DFT results

## m-hafnia, (Sn(Hf)–C(O)) defect complex, in its lowest form at each charge
DD-r2SCAN results
remark: not checked against measurements
lowest principal value of the defect elastic dipole, q = -2, Fermi energy at the valence-band maximum (expansion positive): 5.1 eV
intermediate principal value of the force dipole tensor (elastic dipole, positive for dilation of the crystal) in the -2 charge state, EF at the valence band top: 13.6 eV
most positive principal value of the elastic dipole tensor for charge state -2, Fermi level pinned at the VBM (positive for an expansive defect): 21.6 eV

## monoclinic zirconium dioxide, (Ta(Zr)–Sc(Zr)) defect complex, in its lowest form at each charge
hybrid DFT (HSE06) results
remark: not checked against measurements
lowest principal elastic dipole moment at charge 0 (positive sign: defect expands the lattice): -7.8 eV
intermediate eigenvalue of the elastic dipole tensor in charge state 0 (positive for lattice expansion): -5.6 eV
elastic dipole tensor, max. principal value (q = 0, > 0 for expansion): -4.5 eV

## cubic yttria, (Va(Y)–Hf(Y)) defect complex, in its lowest form at each charge
DD-r2SCAN results
remark: not checked against measurements
lowest principal value of the defect elastic dipole, q = -2, Fermi energy at the valence-band maximum (expansion positive): -3.6 eV
intermediate principal value of the force dipole tensor (elastic dipole, positive for dilation of the crystal) in the -2 charge state, EF at the valence band top: 0.8 eV
most positive principal value of the elastic dipole tensor for charge state -2, Fermi level pinned at the VBM (positive for an expansive defect): 9.8 eV

## rhombohedral LAO, Liᵢ, in the lowest form on its migration path
hybrid DFT (HSE06) results
remark: rough, as the host's stress is far from linear; depends on the cell's size; not checked against measurements
lowest principal value of the defect elastic dipole, q = +1, Fermi energy at the valence-band maximum (expansion positive): 1.9 eV
intermediate principal value of the force dipole tensor (elastic dipole, positive for dilation of the crystal) in the +1 charge state, EF at the valence band top: 6.2 eV
most positive principal value of the elastic dipole tensor for charge state +1, Fermi level pinned at the VBM (positive for an expansive defect): 19.0 eV